{"formula": "tetragonal Rb2KInF6", "case": "Ge substituting for In (Ge_In), 1 in 4", "xc": "r²SCAN+rVV10", "M_tot per cell [μB]": 1, "largest atomic spin magnetic moment [μB]": 0.301}
{"formula": "Mg2TeCl2", "sg": "R-3m", "case": "Bi substituting for Te (Bi_Te), 1 in 7", "xc": "r²SCAN+D3(BJ)", "remark": "doubtful: the moment doesn't fit the electron count, so bands are partly filled on this k-mesh", "M_tot per cell [μB]": 0.557, "largest atomic spin magnetic moment [μB]": 0.143}
{"formula": "GaAl2N3", "sg": "P31m", "case": "neutral N monovacancy (V_N) (next to 4 Al), 36-atom cell", "xc": "r²SCAN", "M_tot per cell [μB]": 0.998, "largest atomic spin magnetic moment [μB]": 0.053}
{"formula": "wolframite-type NiWO4", "case": "Ti substituting for W (Ti_W), 1 in 4", "xc": "GGA-PBEsol", "remark": "not the ground state", "M_tot per cell [μB]": 6, "largest atomic spin magnetic moment [μB]": 1.315}